DFT results

At the B2GP-PLYP-D3(BJ)//ωB97X-D3(BJ) level, the ionizing electron–SnCl(NH2) collision in the gas phase that yields the SnCl cation, a neutral NH2 fragment and 2 free electrons (remark: not checked against measurements) shows an Eth (thermochemical, 0 K) of 10.38 eV.
According to rev-vdW-DF2, the band of the Zn-F stretch of F bonded to two Zn (mixed with the antisymmetric Zn-F stretch of F bonded to two Zn; antisymmetric Zn-F stretch of F bonded to three Zn; one mode per cell) on fluorinated wurtzite ZnO(10-10), with 11.9 F per nm² (1.3 nm² supercell) (remark: such values missed their lab check in r2SCAN+rVV10) has a harmonic frequency ω of 381 cm^-1.
According to HSE06 on r2SCAN geometries, an In atom (with a share of the trapped electrons; neighbours O at 2.10, 2.10 and 2.13 Å; nearest metal In at 2.86 Å; 1.85 Å from the defect) at an O vacancy (charge 0; the missing O was bonded to 2 In and 2 Zn; nearest metals Zn at 1.7 Å, In at 1.8 Å, In at 2.0 Å, Zn at 2.4 Å and Zn at 3.1 Å) in amorphous InGaZnO_x (In/Ga/Zn molar ratio 5/1/6) (remark: such values missed their lab check, which had only other elements; a learned potential made the glass) has a ¹¹⁵In nuclear quadrupole coupling constant (C_Q) of -86 MHz and a η (EFG) of 0.61.
At the HSE06-D3(BJ)//r2SCAN+rVV10 level, the reaction [C2H3O2]* + Ru(EtCp)2 → EtCp* + [C2H3O2]Ru(EtCp)* (Ru(EtCp)2 = bis(ethylcyclopentadienyl)ruthenium) at a full inhibitor layer of acetic acid (bound by AcOH + OH* → C2H3O2* + H2O; 5.4 per nm²) on amorphous Al2O3 with 7.2 OH per nm² (1.11 nm² cell) (remark: not checked against measurements; crowded by its periodic images; from a constrained structure, not a true saddle; one patch of a glass that a learned potential made; the reference layer relaxed to a lower form; the slab has a lower form) shows a ΔE‡ (from the adsorbed state) of 5.54 eV.
According to RPBE//rev-vdW-DF2, Ta(NH2)(HF)F adsorbed on the N termination of epsilon-TaN(10-11) (remark: the same calculation in rev-vdW-DF2 missed its lab check) has a ΔEf [Ta(s), HF(g), NH3(g), H2(g) reference] of -2.67 eV.
At the ωB97M-V//ωB97X-D3(BJ) level, CH2Cl⁻(g) → CH2(g) + Cl⁻(g) (remark: not checked against measurements) shows a reaction energy for dissociation at 0 K of 1.18 eV.
According to CCSD(T)//ωB97X-D3(BJ), the gas-phase dissociative ionization e⁻ + MoEt → Mo⁺ + C2H5 + 2 e⁻ (remark: not checked against measurements) has an Eth (thermochemical, 0 K) of 8.94 eV.
According to ωB97M-V without VV10//ωB97X-D3(BJ), gaseous SnH3(OiPr) (name: trihydrido(isopropoxo)tin) has a dipole moment of 1.30 D.